Simulation summary

formula, space group, case, functional, remark, result
diamond cubic Si, Fd-3m, "Sb on Si's site next to Te on Si's site, net spin 0 μB at charge +1 and 1 μB at charge 0", HISS, it has rearranged away from the named sites; depends on the cell's size; such values missed their lab check, emission width at 0 K (hole capture at charge 0) 0.07 eV
Ta₂AlC, No. 194, germanium on the tantalum site, r2SCAN meta-GGA, -, magnetic moment of Ge 0 μB; relaxation volume 3.2 Å³; shortest Ge-Al distance 2.52 Å; shortest Ge-C distance 2.90 Å; shortest Ge-Ta distance 3.14 Å
baddeleyite-type hafnium dioxide, -, "barium on the hafnium site, charge -1, spin 1/2, about C1 symmetry, nucleus: Hf with 7 O at 2.02 to 2.32 Å, 2.12 Å from the atom with the most spin", DD-PBE0 on HSE06 geometries, this charge is never the stable one; the isotropic part lacks core polarization, isotropic ¹⁷⁷Hf hyperfine coupling a -5.32 MHz; axial ¹⁷⁷Hf hyperfine coupling b (A∥ = a + 2b) 1.58 MHz
Ag (elemental silver), No. 225, "Zr solute substituting for Ag at the edge dislocation with Burgers vector 1/2⟨110⟩, Burgers vector 1/2⟨110⟩, line along ⟨112⟩, glide plane (111), one defect per 9.9 Å of line", GGA-PBEsol, the same calculation in r2SCAN missed its lab check, binding energy to the dislocation (positive if they attract) 0.12 eV
CuAl₂ (copper dialuminide), No. 140, "self-supporting film (orientation (101), thickness 0.37 nm), 6 atomic layers, both faces Al-terminated and cut 0.34 Å above the next Cu layer, 300 K, current along [010]", r2SCAN meta-GGA, not checked against measurements, ballistic conductance per width (Fermi level shifted by +0.2 eV) 3.71 G₀/nm
rutile (titania), -, "gold on the titanium site, net spin 1 μB at charge -2 and 0 μB at charge -3, in a metastable form at charge -2", r2SCAN meta-GGA, depends on the cell's size; the host also self-traps holes; a lower state was found; such energies were too low in their lab check, vertical emission energy if radiative (hole capture at charge -3) 1.09 eV; vertical photoionization energy (hole release from charge -2) 2.21 eV
"a-Si₃N₄ surface (4.3 NH₂ nm⁻², 4.3 NH nm⁻²)", -, "band of the wag of NH2 bonded to Si (one mode per cell) at the reacting site before the step N-H* + SiMe3(NMe2) → N-SiMe3* + HNMe2, 1.2 nm² cell", GGA-PBEsol, "such values missed their lab check in r2SCAN+rVV10; one small patch, and a learned potential made the glass; less sure, as it couples to atoms that were held", harmonic wavenumber 667 cm-1
atomic I adsorbed on Co/Si-terminated CoSi(100) precovered with 1.9 (EtCp) per nm², -, 1.56 nm² cell, r²SCAN+rVV10//rev-vdW-DF2, the same calculation in rev-vdW-DF2 missed its lab check on clean surfaces; the slab's lower magnetic state isn't used; the clean surface's cell may differ in width, change in adsorption energy from the clean surface (positive if weaker) -0.13 eV
isolated W adatom on Al(111) with 25% In in the top layer, -, -, transition-state theory on RPBE, "not checked against measurements; the search for paths was incomplete; a lower route may have been missed; the adatom is metastable, as it's lower once it enters or rearranges the surface; a saddle lies slightly off the traced path; functionals disagree on its spin; the added element's arrangement is assumed; the prefactor is assumed, and may be tenfold off", rate per path of exchange with a surface atom (25 °C) 12 s⁻¹; rate per path of exchange with a surface atom (100 °C) 3400 s⁻¹; rate per path of exchange with a surface atom (250 °C) 2.3e+06 s⁻¹; rate per path of exchange with a surface atom (400 °C) 9.1e+07 s⁻¹
"initially bare Mo(100), after adsorbing 2.5 Br per nm²", -, "reaction 1/2 Br2(g) → Br(surface), 0.79 nm² cell", RPBE//r²SCAN+rVV10, r2SCAN+rVV10 missed its lab check; r2SCAN+rVV10's magnetism here may be an artefact, mean reaction energy (from zero up to this coverage) -2.55 eV; mean reaction energy (from 1.3 per nm² up to this coverage) -2.58 eV
RhAl (rhodium aluminide), No. 221, potassium on the rhodium site, RPBE on r²SCAN geometries, not checked against measurements; may not be converged with the cell's size, solution energy (against bulk K and bulk Rh) 7.02 eV
3C-silicon carbide, -, "beryllium on the silicon site, 3C polytype, charge 0, spin 1, about C2v symmetry, nucleus: Si with 4 C at 1.87 to 1.90 Å, 1.87 Å from the atom with the most spin, mean of 4 alike", DD-PBE0 on HSE06 geometries, the isotropic part lacks core polarization, isotropic ²⁹Si hyperfine coupling a 10.9 MHz; axial ²⁹Si hyperfine coupling b (A∥ = a + 2b) -0.52 MHz
α-arsenic(III) selenide, -, aluminum interstitial, DD-RSH-CAM, -, "distance from the Al atom to its nearest neighbour, Se (charge -1) 2.36 Å"
bare W(110) surface, -, "band of the W-O stretch of O bonded to C and W (mixed with the symmetric W-C stretch of C bonded to O, Ru and two W; one mode per cell) at the reacting site after the step Ru(dmbd)(CO)3 → Ru(dmbd)(CO)2* + CO* (dmbd = 2,3-dimethylbutadiene), 1.1 nm² cell", rev-vdW-DF2, such values missed their lab check in r2SCAN+rVV10; the product may have lower forms, harmonic wavenumber 342 cm-1
melt-quenched amorphous InGaZnO₄ (quench rate 3 K/ps), -, "Zn atom (neighbours O at 1.88, 1.96 and 1.97 Å; nearest metal Zn at 2.87 Å; 2.32 Å from the defect) at an O vacancy with one H 4.1 Å away (charge 0; as H on metal; the missing O was bonded to 1 In, 1 Ga and 1 Zn; the metals nearest to the vacant site are In at 2.2 Å, Zn at 2.3 Å, In at 2.5 Å, Zn at 2.5 Å and Zn at 3.2 Å)", LAK on r²SCAN geometries, a learned potential made the glass; the structure isn't a minimum in HSE06; it may ionize in a larger cell; this form is never the stable one in HSE06, net s spin on the atom (in its PAW sphere) 0.008 electrons; net p spin on the atom (in its PAW sphere) 0.006 electrons; net d spin on the atom (in its PAW sphere) 0.008 electrons
amorphous ZrO2 on amorphous Al2O3, -, O atom (bonded to 3 Zr at 2.12 to 2.25 Å; 2.8 Å from the defect's centre; 4.2 Å into the amorphous ZrO2 from the interface) at an O vacancy (charge 0; 5.5 Å into the amorphous ZrO2 from the interface) in a stack, PBEsol ΔSCF on HSE06 geometries, atoms' shifts narrowly missed their lab check; one small model of the interface, core-level O 1s binding-energy shift (relative to the same atom without the defect) -0.28 eV; initial-state part of the O 1s shift (relative to the same atom without the defect) -0.28 eV; final-state (screening) part of the O 1s shift (relative to the same atom without the defect) 0.00 eV
ordered inverse spinel zinc orthostannate, No. 91, platinum on the tin site, DD-RSH-CAM, -, "distance from the Pt atom to its nearest neighbour, O (charge +1) 1.92 Å; displacement of the Pt atom from the lattice site (charge +1) 0.05 Å; distance from the Pt atom to its nearest neighbour, O (charge 0) 1.99 Å; displacement of the Pt atom from the lattice site (charge 0) 0.06 Å"
B on Si's site with added H near the interface of nitrided SiO2 on 4H-SiC(11-20), -, 1.9 Å into the 4H-SiC from interface 1, HSE06 hybrid DFT, one site in one model; this method missed its lab check, isotropic B-11 hyperfine coupling of the atom with the most spin (charge state -1) 37.8 MHz
reaction NiCp(NO)* → Ni(cyclo[CCHCHCHCH])(NO)* + H* on Si-terminated NiSi2(111) precovered with 7.8 Cl per nm², -, 1.15 nm² cell, r²SCAN+rVV10//rev-vdW-DF2, "the same calculation in rev-vdW-DF2 missed its lab check on clean surfaces' barriers; an adsorbed state may be short-lived; the surface itself rearranges; the layer rearranges into a higher form than its reference, and a lower one may exist", activation barrier from the adsorbed reactant 2.35 eV
GaN (gallium(III) nitride), No. 186, "Ga PKA, wurtzite structure, bonded to 4 N, 192-atom cell at 0 K, kicked along [0.78 0.11 -0.89 -1], 52° from pointing at a bonded neighbour, on a line that passes 1.1 Å from the Ga atom 4.4 Å ahead, one trajectory after a recoil of 29.7 eV", HSE06 on r²SCAN geometries, not checked against measurements, potential energy over the perfect crystal's (at the trajectory's highest frame) 23.61 eV
amorphous In-Zn oxide (In:Zn = 1:2), -, "O atom (bonded to 3 In; 2.98 Å from the defect) at an O vacancy holding one H (charge +1; as H on metal; the missing O was bonded to 2 In and 2 Zn; nearest metals Zn at 1.9 Å, In at 2.3 Å, Zn at 2.6 Å, In at 2.7 Å and Zn at 3.1 Å)", HSE06 on r²SCAN geometries, such values missed their lab check; a learned potential made the glass, quadrupole coupling C_Q of ¹⁷O 4.89 MHz
amorphous Ga-Zn mixed oxide with a molar Ga-to-Zn ratio of 5:1, -, "Ga atom (bonded to 4 O; 3.92 Å from the defect) at an O vacancy with one H 3.9 Å away (charge +1; as H on metal; the missing O was bonded to 3 Ga; the metals nearest to the vacant site are Ga at 1.8 Å, Ga at 2.1 Å, Ga at 2.4 Å, Ga at 2.9 Å and Ga at 3.2 Å)", LAK on r²SCAN geometries, such values missed their lab check; a learned potential made the glass, quadrupole coupling C_Q of ⁷¹Ga -19.8 MHz
bare Ru(0001), -, "band of the Si-Cl stretch of Cl bonded to Si (mixed with the symmetric Ru-Si stretch of Si bonded to Cl and three Ru; one mode per cell) at the reacting site before the step SiH2Cl* → SiH2* + Cl* (earlier: SiH2Cl2 dissociates at its bond to Cl), 1.0 nm² cell", r²SCAN+rVV10, "such values missed their lab check in r2SCAN+rVV10; two H had left the Si atom beforehand, which the equation doesn't show", harmonic wavenumber 625 cm-1; harmonic wavenumber with D in place of H 623 cm-1
RuTi, Pm-3m, "Cl trapped at a vacancy of Ti, Cl next to 8 Ru and 5 Ti, including the vacancy's formation, Cl taken from Cl2 gas, removed Ti referred to the pure element", r2SCAN meta-GGA, not checked against measurements, solution energy (without zero-point energy) 4.71 eV; solution energy (with zero-point energy) 4.73 eV
Al₃Hf, No. 139, "self-supporting film (orientation (112), thickness 3.05 nm), D022 structure, 13 atomic layers", RPBE on rescaled r²SCAN geometries, this method missed its lab check on elements' work functions, work function 3.90 eV
(101)-oriented alpha-cristobalite SiO₂ with 4.9 Q3 Si-OH surface sites per nm², -, "band of the Si-O stretch of OH bonded to Si (mixed with the bend of OH bonded to Si; motion of the slab's own bonds; the lower in wavenumber of 2 such; one mode per cell) at the reacting site before the step O-MoCl4* + N2H4 → O-MoCl3(NHNH2)* + HCl (earlier: MoCl5 binds at O-H and loses Cl as HCl), 1.6 nm² cell", GGA-PBEsol, not checked against measurements, "infrared intensity (per cell, field normal to the surface) 27 km/mol"
amorphous-phase In₂O₃, -, "O atom (bonded to 4 In; 3.89 Å from the defect) at interstitial H (charge -1; as H on metal; nearest metals In at 1.9 Å, In at 2.0 Å, In at 2.8 Å, In at 3.3 Å and In at 3.6 Å)", r2SCAN meta-GGA, such values missed their lab check; a learned potential made the glass; usually not the lowest form at this charge, quadrupole coupling C_Q of ¹⁷O 3.01 MHz; field-gradient asymmetry η 0.60
amorphous In-Ga mixed oxide with a molar In-to-Ga ratio of 1:5, -, "O atom (bonded to 1 In and 2 Ga; 2.55 Å from the defect) at an O vacancy with one H 2.2 Å away (charge -1; as H on metal; the missing O was bonded to 3 Ga; the metals nearest to the vacant site are Ga at 1.5 Å, Ga at 1.6 Å, Ga at 2.2 Å, In at 3.2 Å and Ga at 3.4 Å)", r2SCAN meta-GGA, "such values missed their lab check; a learned potential made the glass; metals trap two of the electrons, and in HSE06 such forms are almost never as stable as charge +1", quadrupole coupling C_Q of ¹⁷O 4.81 MHz; field-gradient asymmetry η 0.06
inward migration of F at the mixed Si/Ti-terminated (131) surface of C54-TiSi₂, -, "axes a < b < c, the most weakly bound atom of an adsorbed layer of 9.5 F atoms/nm² (7 per cell), with the others left on the surface, from its most stable site up to 2.15 Å deep to that 2.15 to 4.3 Å deep", rev-vdW-DF2, "not checked against measurements; metastable, as a structure with a displaced host atom lies over 1 eV lower; the saddle leads to a state with a displaced host atom; not the effective barrier, as the route passes a lower minimum that would trap the atom", energy of the saddle point relative to the starting site (without zero-point energy) 1.09 eV
alpha-aluminium oxide, -, "fluorine on the oxygen site, net spin 0 μB at charge +1 and 1 μB at charge 0", HSE06 hybrid DFT, one charge is never the lowest (negative U), mass-weighted displacement ΔQ between the charge states (+1/0) 2.57 amu^½ Å; largest displacement of an atom between the charge states (+1/0) 0.46 Å
CH₃N(CH₂)CH₃_ads → CH₃N(CH₂)CH₂_ads + H_ads on aluminum-terminated NiAl(100), -, -, rev-vdW-DF2, this method missed its lab check, activation barrier from the adsorbed reactant 1.08 eV
homogeneous gas reaction SnCl₂ + GeH₃ → SnCl + GeH₃Cl (abstraction route), -, -, transition-state theory with Eckart tunneling on ωB97M-V//ωB97X-D3(BJ), "overstated, as the saddle lies below the reactants", "log10 of the rate constant in cm³ molecule⁻¹ s⁻¹ (100 °C, high-pressure limit) -13.3; log10 of the rate constant in cm³ molecule⁻¹ s⁻¹ (200 °C, high-pressure limit) -13.3; log10 of the rate constant in cm³ molecule⁻¹ s⁻¹ (300 °C, high-pressure limit) -13.3; log10 of the rate constant in cm³ molecule⁻¹ s⁻¹ (400 °C, high-pressure limit) -13.3"